DFT results

According to MACE-MPA-0 (machine-learned potential), SrCaTi$_2$O$_6$ (100) (No. 121) (5.5 Å thick film) has a surface energy of 0.75 J m-2.
At the DFT (PBEsol) level, the (100) surface of CoNbO4 (C2/m) (17.3 Å film) shows a nearest-neighbor distance averaged over all atoms of 1.821 Å, a geometric slab thickness excluding atomic radii of 18.16 Å and a shortest interatomic distance of 1.702 Å.
According to WC, ordered Sn$_{0.25}$Si$_{0.25}$Ge$_{0.5}$ (11$\bar{2}$0) (No. 160) (H-passivated thin film, t = 8.2 Å) has an excess energy per unit surface area vs. the bulk and free H$_2$ molecules of 0.155 J m-2.
At the PBE+D3(BJ) level, a freestanding sheet of ZnBi$_2$Se$_4$ (No. 166) (1-layer slab) shows a CBM depth below vacuum of 4.68 eV.
According to DFT (PBE), a neutral Fe monovacancy (VFe) in frohbergite (FeTe$_2$) (24 atoms/cell) has a density of states N(E) averaged over approximately E$_F$ ± 0.4 eV of 0.485 states/eV per atom, a spin polarisation near the Fermi level of -4.68 % and a largest local spin magnetic moment μ$_{spin}$ of 0.125 Bohr magnetons.
According to DFT (PBEsol), a Se-on-Sb substitution (SeSb) (site 5 of 6) in ordered In$_{0.5}$Al$_{0.5}$Sb (No. 156) (substitution level 1/18) has a cell parameter a of 4.480 Å, a c-axis lattice parameter of 21.97 Å, an average distance from the dopant site to its 4 nearest neighbors of 2.691 Å and a volumetric strain based on volume per atom of -0.192 %.
According to r2SCAN meta-GGA, an As-on-Se substitution (AsSe) (site 1 of 3) in ordered CdS$_{0.5}$Se$_{0.5}$ (No. 156) (substitution level 1/9) (remark: doubtful: the moment doesn't fit the electron count, so bands are partly filled on this k-mesh) has a total magnetic moment per cell of 0.556 Bohr magnetons and a largest local spin magnetic moment μ$_{spin}$ of 0.139 Bohr magnetons.
At the r2SCAN meta-GGA level, TiPtSi$_2$ (010) (No. 26) (4.7 Å thick film) shows a work function of 4.81 eV.
According to PBEsol+D3(BJ), a C-on-N substitution (CN) (site 1 of 2) in beta-Ge$_3$N$_4$ (No. 176) (with 12.5% carbon) has a total magnetic moment per cell of 1 Bohr magnetons and a largest local spin magnetic moment μ$_{spin}$ of 0.369 Bohr magnetons.
At the PET-OMAD-S (machine-learned potential) level, zinc-blende GaAs (F-43m) shows a longitudinal acoustic velocity (polycrystalline average) of 4.634 km s⁻¹, a polycrystalline shear wave velocity of 2.663 km s⁻¹ and a Debye temperature derived from elastic moduli of 311.0 K. Experiment gives it a longitudinal speed of sound of 5.24 km/s, a transverse speed of sound of 3.35 km/s (300 K) and a Debye temperature of 340 K (zincblende).
At the RPBE level, anatase-type ZrO$_2$ (110) (7.1 Å thick film) (remark: doubtful: it includes the strain energy of another functional's geometry) shows a surface energy of 1.36 J m-2. In experiments on ZrO2 (monoclinic, P21/c), the mean surface energy is 1.9 J/m² (surface enthalpy, derived from experimental data).
At the DFT (PBEsol) level, the (001) surface of MnSe2 (Pa-3) (11.6 Å film) (remark: not the ground state) shows a surface energy of 0.75 J m-2.
According to r2SCAN meta-GGA, a Hf-on-Zr substitution (HfZr) in orthorhombic ZrRuP (with 25% hafnium) has a density of states N(E) averaged over approximately E$_F$ ± 0.4 eV of 0.508 states/eV per atom.
At the DFT (PBEsol) level, a neutral Si vacancy (site 1 of 2) in GeSi2N4 (Cc) (28-atom cell, from the pure elements) shows a formation energy E$_f$ of 10.66 eV.
At the PET-OMAD-S (machine-learned potential) level, W3Mo2Si10 (C2/m) shows an E$_f$ of -0.51 eV/atom.
According to rev-vdW-DF2, W$_2$Mo$_2$Se$_5$Te$_3$ (No. 8) has a cell parameter a of 27.67 Å, a b-axis length of 3.389 Å and a c-axis lattice parameter of 5.853 Å.
According to PET-OMat-S (machine-learned potential), Hf$_2$TiCN$_2$ (No. 156) has a second-order elastic constant C$_{44}$ of 168.2 GPa and an isotropic Poisson ratio (VRH) of 0.237.
According to DFT-LDA, a sheet of Ni2Cl3Br (C2/m) (1 layer) has an ionization energy of 6.07 eV.
According to r2SCAN meta-GGA, Sc$_3$InAlN$_5$ (No. 8) has a cell parameter a of 9.949 Å, a b-axis length of 4.495 Å and a c-axis lattice parameter of 7.003 Å.
According to DFT (PBEsol), neutral Al on the As site (AlAs) in cubic AlAs (54 atoms/cell) has a total magnetic moment per cell of 2 Bohr magnetons and a largest local spin magnetic moment μ$_{spin}$ of 0.587 Bohr magnetons.
At the DFT (PBE) level, neutral C on the N site (CN) in TiW$_2$CN$_2$ (No. 187) (24 atoms/cell) shows a density of states N(E) averaged over approximately E$_F$ ± 0.4 eV of 0.298 states/eV per atom.
At the rigid-ion Morse (force field) level, Co$_2$TiSnO$_6$ (No. 146) shows a second-order elastic constant C$_{44}$ of 44.84 GPa and a maximum zone-centre phonon frequency ω$_{max}$ of the modelled cell of 765.4 1/cm.
According to DFT-LDA, Ti$_3$CrN$_4$ (No. 123) has a density of states N(E) averaged over approximately E$_F$ ± 0.4 eV of 0.481 states/eV per atom and a largest local spin magnetic moment μ$_{spin}$ of 1.840 Bohr magnetons.
At the PBE+D3 level, a freestanding sheet of CuSe (No. 129) (1-layer slab) shows a density of states N(E) averaged over approximately E$_F$ ± 0.2 eV of 0.589 states/eV per atom.
At the PET-OMAD-S (machine-learned potential) level, InSn (No. 123) shows an average volume per atom of 26.0 A^3/atom.
According to DFT (PBEsol), Co$_2$ZrSi$_2$ (100) (No. 139) (3.7 Å thick film) has a work function of 4.69 eV.
At the DFT (PBEsol) level, a neutral Al vacancy (10-fold site) in RuCuAl4 (R-3m) (24-atom cell) shows a density of states N(E) averaged over approximately E$_F$ ± 0.4 eV of 0.441 states/eV per atom.
According to r2SCAN meta-GGA, a (100)-oriented surface of alpha-anhydrous cadmium sulfate (film 6.5 angstroms in thickness) has a calculated band gap E$_g$ of 3.67 eV.
According to MS2, a freestanding sheet of GeSb$_2$Se$_2$Te$_2$ (No. 160) (1-layer slab) (remark: doubtful) has a CBM depth below vacuum of 4.92 eV.
According to r2SCAN meta-GGA, a sheet of monoclinic GeP (C2/m) (1 layer) has a CBM depth below vacuum of 3.90 eV.
At the DFT-LDA level, CoRu (110) (No. 123) (10.8 Å thick film) (remark: doubtful) shows a work function of 5.27 eV.
At the DFT (PBEsol) level, neutral Se on the Te site (SeTe) in Mo$_2$SSe$_2$Te (No. 156) (supercell size: 24 atoms, reference: pure elements) (remark: doubtful: it includes the strain energy of another functional's geometry) shows a formation energy E$_f$ of -0.96 eV.